According to PBEsol, Ni₂GeSi in P2₁/m has a shortest Si nearest-neighbour distance of 2.263 angstrom and a distance from Si to its farthest first-shell neighbor of 2.385 angstrom. According to PBE, GeSi₂N₄ in Pm has a shortest Si nearest-neighbour distance of 1.728 angstrom and a distance from Si to its farthest first-shell neighbor of 1.773 angstrom. According to PBE, SnSiO₄ in C2 has a shortest Si nearest-neighbour distance of 1.626 angstrom and a distance from Si to its farthest first-shell neighbor of 1.633 angstrom. According to PBE, SnSi3O8 in C2 has a shortest Si nearest-neighbour distance of 1.623 angstrom and a distance from Si to its farthest first-shell neighbor of 1.641 angstrom. At the PBE level, Pt3PdGeSi3 in Pm shows a shortest Si nearest-neighbour distance of 2.426 angstrom and a distance from Si to its farthest first-shell neighbor of 2.944 angstrom. According to PBE, TaWSi₄ in C2/m has a shortest Si nearest-neighbour distance of 2.638 angstrom and a distance from Si to its farthest first-shell neighbor of 2.699 angstrom. According to r2SCAN, TiPt₃Si₄ in Pm has a shortest Si nearest-neighbour distance of 2.402 angstrom and a distance from Si to its farthest first-shell neighbor of 2.788 angstrom. According to PBEsol, GeSiO₄ in C2 has a shortest Si nearest-neighbour distance of 1.610 angstrom and a distance from Si to its farthest first-shell neighbor of 1.634 angstrom. According to PBEsol, SnSi₄C₂Ge₃ in Cm has a shortest Si nearest-neighbour distance of 1.879 angstrom and a distance from Si to its farthest first-shell neighbor of 2.075 angstrom. According to r2SCAN, SnSi₄Ge₁₁ in Pm has a shortest Si nearest-neighbour distance of 2.324 angstrom and a distance from Si to its farthest first-shell neighbor of 2.557 angstrom. At the PBEsol level, CoPtPd₂Si₄ in Pm shows a shortest Si nearest-neighbour distance of 2.307 angstrom and a distance from Si to its farthest first-shell neighbor of 2.640 angstrom.